Relaxed structures from a DFT study of In on Si's site at the Si core of the Lomer edge dislocation in SiC (F-43m)

They can include metastable forms and reference structures, such as a clean host or a free molecule. Learned potentials proposed many of the starting structures, and made any amorphous part.

The defect in the dipole's cell (C280InSi279, net moment 1 μB), relaxed in r2SCAN:
560
Lattice="15.3561 -15.482 -1.5404 15.3562 15.482 1.5401 0 0 12.3218" pbc="T T T"
Si 15.315 -13.822 0
C 13.916 -12.654 0.001
C 16.97 -12.727 0.001
Si 15.743 -9.397 0.001
Si 18.818 -9.436 0.001
Si 12.736 -9.321 0.001
Si 9.729 -9.209 0.001
C 14.274 -8.265 0.001
C 17.306 -8.3 0
C 20.408 -8.317 -0.015
C 8.188 -8.198 0.001
C 11.27 -8.21 0.001
Si 6.649 -5.167 0
Si 9.727 -5.167 0
Si 12.736 -5.075 0
Si 15.731 -4.989 0
Si 18.816 -4.941 -0.001
Si 21.965 -4.872 0
Si 25.123 -4.873 0
C 8.188 -4.184 -0.001
C 5.178 -4.064 0
C 11.197 -4.064 0
C 14.164 -3.909 0
C 17.212 -3.857 0
C 20.337 -3.786 0
C 26.751 -3.786 0
C 23.544 -3.687 0
Si 7.036 -1.051 -0.005
Si 9.34 -1.051 -0.005
Si 4.168 -0.691 -0.005
Si 12.207 -0.69 -0.005
Si 1.124 -0.584 0.001
Si 15.251 -0.584 0.001
Si 18.355 -0.515 0
Si 28.733 -0.515 0
Si 21.55 -0.363 0
Si 25.538 -0.363 0
C 8.187 2.171 1.352
C 15.069 -14.907 1.541
Si 14.069 -11.565 1.541
Si 17.109 -11.629 1.541
C 18.722 -10.56 1.541
C 15.652 -10.491 1.541
C 12.673 -10.376 1.541
Si 8.188 -7.186 1.541
Si 11.272 -7.189 1.541
Si 14.286 -7.197 1.541
Si 17.321 -7.189 1.541
Si 20.424 -7.186 1.541
Si 23.544 -7.196 1.541
C 6.641 -6.18 1.541
C 9.734 -6.18 1.541
C 12.777 -6.12 1.541
C 15.785 -6.081 1.541
C 18.859 -6.064 1.541
C 21.986 -6.026 1.541
Si 8.188 -3.183 1.539
Si 5.25 -3.022 1.54
Si 11.126 -3.022 1.54
Si 14.041 -2.825 1.541
Si 17.094 -2.757 1.541
Si 20.255 -2.663 1.541
Si 26.834 -2.663 1.541
Si 23.544 -2.533 1.541
C 6.772 -2.057 1.538
C 9.603 -2.057 1.538
C 3.928 -1.765 1.54
C 12.447 -1.765 1.54
C 15.463 -1.671 1.541
C 18.557 -1.61 1.541
C 28.53 -1.61 1.541
C 21.771 -1.478 1.541
C 25.318 -1.478 1.541
Si 6.234 1.393 1.517
Si 10.142 1.393 1.517
Si 3.051 1.594 1.542
Si 13.324 1.594 1.542
Si 16.417 1.66 1.541
Si 19.439 1.757 1.541
Si 27.649 1.757 1.54
Si 22.255 2.085 1.541
Si 24.833 2.085 1.541
C 4.795 2.651 1.542
C 11.581 2.651 1.543
C 14.762 2.754 1.541
C 17.815 2.828 1.541
C 20.701 3.047 1.541
C 26.387 3.047 1.541
C 23.544 3.321 1.541
Si 6.584 5.989 1.543
Si 9.792 5.989 1.543
Si 12.914 6.046 1.542
Si 15.988 6.084 1.542
Si 18.995 6.161 1.541
Si 22.003 6.272 1.541
C 8.188 7.122 1.543
C 11.323 7.165 1.526
C 14.425 7.181 1.54
C 17.458 7.217 1.541
C 20.462 7.272 1.541
Si 18.996 10.406 1.54
Si 12.916 10.541 1.539
Si 16.001 10.493 1.54
C 14.52 11.625 1.54
C 17.567 11.573 1.541
Si 15.315 -13.822 3.081
C 13.916 -12.654 3.081
C 16.97 -12.727 3.081
Si 15.743 -9.397 3.08
Si 18.818 -9.436 3.08
Si 12.736 -9.321 3.081
Si 9.729 -9.209 3.081
C 14.274 -8.265 3.081
C 17.306 -8.3 3.082
C 20.408 -8.317 3.096
C 8.188 -8.197 3.081
C 11.27 -8.21 3.081
Si 6.649 -5.166 3.081
Si 9.726 -5.166 3.081
Si 12.735 -5.075 3.081
Si 15.73 -4.989 3.081
Si 18.816 -4.941 3.083
Si 21.965 -4.873 3.081
Si 25.123 -4.873 3.081
C 8.188 -4.182 3.081
C 5.179 -4.062 3.081
C 11.197 -4.062 3.081
C 14.164 -3.908 3.081
C 17.211 -3.857 3.082
C 20.337 -3.786 3.082
C 26.751 -3.786 3.082
C 23.544 -3.687 3.081
Si 7.04 -1.054 3.081
Si 9.335 -1.054 3.081
Si 4.177 -0.685 3.081
Si 12.198 -0.685 3.081
Si 1.127 -0.584 3.081
Si 15.249 -0.584 3.081
Si 18.354 -0.515 3.081
Si 28.734 -0.515 3.081
Si 21.55 -0.363 3.081
Si 25.538 -0.363 3.081
C 5.901 0.362 3.081
C 10.474 0.362 3.081
C 2.802 0.511 3.081
C 13.573 0.511 3.081
C 16.663 0.575 3.081
C 19.76 0.672 3.081
C 27.328 0.673 3.081
C 22.725 1.068 3.081
C 24.363 1.068 3.081
In 8.188 3.624 3.082
Si 4.878 3.785 3.081
Si 11.498 3.785 3.081
Si 14.622 3.852 3.081
Si 17.663 3.917 3.081
Si 20.611 4.098 3.081
Si 26.477 4.098 3.081
Si 23.544 4.286 3.081
C 6.409 4.926 3.08
C 9.966 4.926 3.08
C 13.01 4.922 3.081
C 16.08 4.991 3.081
C 19.058 5.106 3.081
C 22.015 5.268 3.081
C 25.073 5.268 3.081
Si 11.307 8.296 3.081
Si 14.411 8.293 3.081
Si 17.446 8.285 3.081
Si 20.459 8.292 3.081
C 12.873 9.418 3.081
C 15.947 9.401 3.081
C 18.955 9.362 3.081
C 9.746 9.456 3.081
Si 14.638 12.725 3.081
Si 17.69 12.657 3.081
C 16.268 13.811 3.081
C 15.067 -14.907 4.621
Si 14.074 -11.566 4.621
Si 17.124 -11.633 4.62
C 18.762 -10.561 4.62
C 15.665 -10.491 4.621
C 12.678 -10.376 4.621
Si 8.188 -7.186 4.621
Si 11.273 -7.19 4.621
Si 14.287 -7.197 4.621
Si 17.322 -7.189 4.622
Si 20.424 -7.185 4.627
Si 23.544 -7.199 4.618
C 6.641 -6.18 4.621
C 9.735 -6.18 4.621
C 12.777 -6.121 4.621
C 15.786 -6.081 4.622
C 18.859 -6.063 4.627
C 21.987 -6.027 4.623
Si 8.188 -3.183 4.623
Si 5.25 -3.022 4.623
Si 11.126 -3.022 4.623
Si 14.041 -2.825 4.621
Si 17.094 -2.756 4.622
Si 20.255 -2.663 4.622
Si 26.833 -2.663 4.622
Si 23.544 -2.533 4.621
C 6.772 -2.057 4.625
C 9.603 -2.057 4.625
C 3.928 -1.765 4.622
C 12.447 -1.765 4.622
C 15.463 -1.671 4.622
C 18.558 -1.61 4.622
C 28.53 -1.61 4.621
C 21.771 -1.478 4.621
C 25.317 -1.478 4.621
Si 6.236 1.394 4.645
Si 10.139 1.394 4.645
Si 3.052 1.595 4.621
Si 13.324 1.594 4.62
Si 16.417 1.66 4.621
Si 19.439 1.757 4.621
Si 27.649 1.757 4.621
Si 22.255 2.085 4.621
Si 24.833 2.085 4.621
C 4.795 2.651 4.619
C 11.58 2.651 4.62
C 14.761 2.754 4.621
C 17.815 2.828 4.621
C 20.701 3.047 4.621
C 26.387 3.047 4.621
C 23.544 3.321 4.621
Si 6.584 5.988 4.619
Si 9.791 5.988 4.619
Si 12.914 6.046 4.621
Si 15.988 6.084 4.621
Si 18.995 6.161 4.621
Si 22.003 6.272 4.621
C 8.188 7.121 4.619
C 11.323 7.165 4.636
C 14.425 7.182 4.622
C 17.458 7.217 4.621
C 20.462 7.272 4.621
Si 18.997 10.407 4.621
Si 12.916 10.541 4.623
Si 16.001 10.493 4.622
C 14.52 11.625 4.622
C 17.568 11.573 4.622
C 8.188 2.172 4.806
Si 15.314 -13.821 6.161
C 13.917 -12.653 6.161
C 16.969 -12.726 6.161
Si 15.749 -9.398 6.161
Si 18.829 -9.442 6.16
Si 12.739 -9.322 6.161
Si 9.73 -9.21 6.161
C 14.278 -8.266 6.161
C 17.315 -8.304 6.161
C 20.432 -8.348 6.161
C 8.188 -8.198 6.161
C 11.272 -8.21 6.161
Si 6.649 -5.167 6.162
Si 9.727 -5.167 6.162
Si 12.736 -5.076 6.162
Si 15.732 -4.989 6.162
Si 18.817 -4.941 6.164
Si 21.966 -4.873 6.162
Si 25.122 -4.873 6.162
C 8.188 -4.184 6.163
C 5.178 -4.064 6.162
C 11.198 -4.064 6.162
C 14.165 -3.909 6.162
C 17.212 -3.857 6.163
C 20.338 -3.786 6.162
C 26.75 -3.787 6.162
C 23.544 -3.687 6.162
Si 7.036 -1.051 6.167
Si 9.34 -1.051 6.167
Si 4.168 -0.69 6.167
Si 12.207 -0.69 6.167
Si 1.125 -0.584 6.162
Si 15.251 -0.584 6.161
Si 18.355 -0.515 6.162
Si 28.733 -0.515 6.162
Si 21.55 -0.363 6.162
Si 25.538 -0.363 6.161
C 5.872 0.347 6.176
C 10.504 0.347 6.176
C 2.796 0.511 6.162
C 13.579 0.511 6.161
C 16.665 0.575 6.162
C 19.761 0.673 6.162
C 27.327 0.673 6.161
C 22.726 1.069 6.162
C 24.362 1.069 6.162
Si 8.188 3.582 6.175
Si 4.908 3.758 6.157
Si 11.467 3.758 6.157
Si 14.607 3.849 6.16
Si 17.657 3.916 6.161
Si 20.609 4.098 6.161
Si 26.479 4.098 6.161
Si 23.544 4.286 6.161
C 6.596 4.785 6.153
C 9.779 4.785 6.153
C 12.969 4.921 6.16
C 16.066 4.991 6.161
C 19.054 5.106 6.161
C 22.013 5.268 6.161
C 25.075 5.268 6.161
Si 11.308 8.297 6.167
Si 14.409 8.292 6.163
Si 17.445 8.285 6.162
Si 20.459 8.292 6.161
C 12.873 9.419 6.167
C 15.946 9.4 6.162
C 18.954 9.361 6.162
C 9.745 9.455 6.163
Si 14.638 12.726 6.162
Si 17.69 12.657 6.162
C 16.268 13.811 6.162
C 15.067 -14.907 7.702
Si 14.075 -11.565 7.702
Si 17.124 -11.633 7.702
C 18.762 -10.561 7.702
C 15.666 -10.49 7.702
C 12.679 -10.376 7.702
Si 8.188 -7.187 7.702
Si 11.274 -7.191 7.702
Si 14.289 -7.199 7.702
Si 17.327 -7.193 7.701
Si 20.435 -7.2 7.701
Si 23.544 -7.201 7.701
C 6.64 -6.182 7.701
C 9.735 -6.182 7.701
C 12.779 -6.122 7.701
C 15.789 -6.084 7.701
C 18.867 -6.072 7.701
C 21.988 -6.031 7.702
Si 8.188 -3.185 7.704
Si 5.249 -3.024 7.703
Si 11.127 -3.024 7.703
Si 14.044 -2.827 7.703
Si 17.094 -2.756 7.702
Si 20.256 -2.662 7.702
Si 26.833 -2.663 7.702
Si 23.544 -2.532 7.702
C 6.771 -2.06 7.705
C 9.604 -2.06 7.705
C 3.925 -1.769 7.704
C 12.451 -1.769 7.704
C 15.464 -1.671 7.702
C 18.558 -1.61 7.702
C 28.53 -1.61 7.702
C 21.771 -1.477 7.702
C 25.317 -1.477 7.702
Si 6.216 1.418 7.704
Si 10.159 1.418 7.705
Si 3.045 1.593 7.701
Si 13.331 1.593 7.701
Si 16.418 1.661 7.702
Si 19.439 1.758 7.702
Si 27.649 1.758 7.702
Si 22.255 2.085 7.702
Si 24.833 2.085 7.702
C 8.188 2.387 7.72
C 4.779 2.653 7.701
C 11.596 2.653 7.702
C 14.762 2.756 7.702
C 17.815 2.829 7.702
C 20.701 3.047 7.702
C 26.387 3.047 7.702
C 23.544 3.322 7.702
Si 6.623 5.953 7.697
Si 9.752 5.953 7.698
Si 12.902 6.04 7.7
Si 15.983 6.084 7.701
Si 18.993 6.16 7.701
Si 22.002 6.272 7.701
C 8.188 7.116 7.7
C 11.3 7.133 7.701
C 14.417 7.177 7.701
C 17.454 7.215 7.701
C 20.46 7.272 7.701
Si 18.996 10.406 7.702
Si 12.915 10.541 7.704
Si 16 10.493 7.702
C 14.52 11.625 7.703
C 17.567 11.573 7.702
Si 15.314 -13.821 9.242
C 13.917 -12.653 9.242
C 16.969 -12.726 9.242
Si 15.749 -9.398 9.242
Si 18.829 -9.442 9.243
Si 12.739 -9.322 9.242
Si 9.73 -9.21 9.242
C 14.278 -8.267 9.242
C 17.315 -8.304 9.242
C 20.432 -8.348 9.242
C 8.188 -8.198 9.242
C 11.272 -8.21 9.242
Si 6.648 -5.169 9.242
Si 9.727 -5.169 9.242
Si 12.737 -5.077 9.242
Si 15.733 -4.99 9.241
Si 18.817 -4.941 9.239
Si 21.966 -4.873 9.241
Si 25.122 -4.873 9.241
C 8.188 -4.187 9.242
C 5.177 -4.066 9.242
C 11.198 -4.066 9.242
C 14.167 -3.911 9.241
C 17.213 -3.857 9.24
C 20.338 -3.786 9.241
C 26.75 -3.787 9.241
C 23.544 -3.687 9.241
Si 7.037 -1.049 9.242
Si 9.338 -1.049 9.242
Si 4.17 -0.688 9.242
Si 12.205 -0.688 9.242
Si 1.124 -0.585 9.242
Si 15.251 -0.585 9.242
Si 18.355 -0.515 9.242
Si 28.733 -0.515 9.242
Si 21.55 -0.363 9.242
Si 25.538 -0.363 9.242
C 5.889 0.363 9.242
C 10.486 0.363 9.242
C 2.798 0.511 9.242
C 13.578 0.511 9.242
C 16.664 0.575 9.242
C 19.761 0.673 9.242
C 27.327 0.673 9.242
C 22.725 1.069 9.242
C 24.362 1.069 9.242
Si 8.188 3.601 9.242
Si 4.906 3.759 9.242
Si 11.469 3.759 9.242
Si 14.607 3.849 9.242
Si 17.657 3.916 9.242
Si 20.609 4.099 9.242
Si 26.479 4.099 9.242
Si 23.544 4.287 9.242
C 6.598 4.787 9.242
C 9.778 4.787 9.242
C 12.969 4.921 9.242
C 16.065 4.991 9.242
C 19.053 5.106 9.242
C 22.013 5.268 9.242
C 25.075 5.268 9.242
Si 11.296 8.282 9.242
Si 14.405 8.289 9.242
Si 17.442 8.283 9.242
Si 20.457 8.291 9.242
C 12.865 9.41 9.242
C 15.942 9.398 9.242
C 18.952 9.36 9.242
C 9.743 9.451 9.242
Si 14.637 12.726 9.242
Si 17.688 12.655 9.243
C 16.268 13.811 9.242
C 15.066 -14.907 10.782
Si 14.074 -11.566 10.783
Si 17.124 -11.633 10.783
C 18.762 -10.561 10.784
C 15.665 -10.491 10.783
C 12.678 -10.376 10.782
Si 8.188 -7.187 10.782
Si 11.273 -7.19 10.782
Si 14.287 -7.198 10.782
Si 17.323 -7.189 10.781
Si 20.424 -7.185 10.776
Si 23.544 -7.199 10.785
C 6.64 -6.182 10.782
C 9.735 -6.182 10.782
C 12.778 -6.121 10.782
C 15.786 -6.082 10.782
C 18.859 -6.063 10.776
C 21.987 -6.027 10.78
Si 8.188 -3.185 10.78
Si 5.249 -3.025 10.781
Si 11.127 -3.025 10.781
Si 14.044 -2.827 10.781
Si 17.095 -2.757 10.781
Si 20.255 -2.663 10.781
Si 26.833 -2.663 10.781
Si 23.544 -2.533 10.782
C 6.771 -2.06 10.779
C 9.604 -2.06 10.779
C 3.924 -1.769 10.78
C 12.451 -1.769 10.779
C 15.464 -1.672 10.782
C 18.558 -1.61 10.782
C 28.53 -1.61 10.782
C 21.771 -1.478 10.782
C 25.317 -1.478 10.782
Si 6.216 1.418 10.78
Si 10.159 1.418 10.78
Si 3.044 1.593 10.783
Si 13.331 1.593 10.783
Si 16.418 1.661 10.782
Si 19.439 1.758 10.782
Si 27.649 1.758 10.782
Si 22.255 2.085 10.782
Si 24.833 2.085 10.782
C 8.188 2.386 10.766
C 4.779 2.653 10.782
C 11.596 2.653 10.783
C 14.762 2.756 10.782
C 17.815 2.829 10.782
C 20.701 3.047 10.782
C 26.387 3.047 10.782
C 23.544 3.322 10.782
Si 6.623 5.954 10.786
Si 9.753 5.953 10.786
Si 12.902 6.04 10.783
Si 15.982 6.084 10.783
Si 18.993 6.16 10.782
Si 22.002 6.272 10.782
C 8.188 7.116 10.783
C 11.3 7.134 10.783
C 14.416 7.177 10.783
C 17.454 7.215 10.782
C 20.46 7.271 10.782
Si 18.995 10.405 10.782
Si 12.915 10.54 10.78
Si 15.999 10.492 10.781
C 14.519 11.625 10.78
C 17.565 11.57 10.782
C 5.871 0.347 12.308
C 10.504 0.347 12.308
C 2.796 0.51 12.322
C 13.579 0.51 12.322
C 16.665 0.575 12.322
C 19.761 0.673 12.322
C 27.327 0.673 12.322
C 22.725 1.068 12.322
C 24.362 1.068 12.322
Si 8.188 3.585 12.31
Si 4.908 3.758 12.326
Si 11.467 3.758 12.327
Si 14.607 3.849 12.324
Si 17.657 3.916 12.323
Si 20.609 4.098 12.322
Si 26.479 4.098 12.322
Si 23.544 4.286 12.322
C 6.596 4.786 12.331
C 9.779 4.785 12.331
C 12.969 4.921 12.324
C 16.066 4.991 12.323
C 19.053 5.106 12.323
C 22.013 5.268 12.322
C 25.075 5.268 12.322
Si 11.308 8.297 12.317
Si 14.409 8.292 12.321
Si 17.444 8.284 12.322
Si 20.458 8.292 12.322
C 12.873 9.419 12.317
C 15.945 9.4 12.322
C 18.953 9.36 12.322
C 9.745 9.455 12.321
Si 14.637 12.725 12.322
Si 17.687 12.654 12.321
C 16.267 13.81 12.322
